Crystal & Symmetry & Case & Method & Result \\
\hline
orthorhombic AlAsInP & Pmm2 & under biaxial strain of +2% in the (001) plane & rSCAN & strain energy 6.077 meV per atom; avg. in-plane stress (+ = tension) 2.008 GPa \\
hexagonal Ca4ClIN2 & P-6m2 & uniaxially strained by -2% along [11-20] & r²SCAN & strain energy 3.118 meV per atom; uniaxial stress σ (positive in tension) -2.433 GPa \\
triclinic Cl4I2InNa3 & P-1 & ε_biax = +3% in the (001) plane, all other strains zero & GGA-PBEsol & strain energy 5.916 meV per atom; avg. in-plane stress (+ = tension) 0.991 GPa \\
orthorhombic GaAl2P3 (gallium aluminum phosphide) & Imm2 & uniaxially strained by +2% along [100] & GGA-PBEsol & strain energy 3.089 meV per atom; uniaxial stress σ (positive in tension) 2.454 GPa \\
tetragonal AlCuInLiTe4 & I-4 & [110] axis strained by +3%, remaining dimensions unchanged & GGA-PBEsol & strain energy 5.224 meV per atom; uniaxial stress σ (positive in tension) 1.855 GPa \\
rhombohedral B2O6PtSr & R-3 & under biaxial strain of +3% in the (11-20) plane & r²SCAN & strain energy 12.67 meV per atom; avg. in-plane stress (+ = tension) 5.747 GPa \\
YSeO3F & P21/m & +1.5% uniaxial strain along [100] & GGA-PBEsol & strain energy 1.677 meV per atom; uniaxial stress σ (positive in tension) 2.150 GPa \\
monoclinic C2GeSi4Sn5 & Cm & ε_biax = +2% in the (001) plane, all other strains zero & PET-MAD-S 1.6 (machine-learned potential) & strain energy 9.600 meV per atom; avg. in-plane stress (+ = tension) 3.371 GPa \\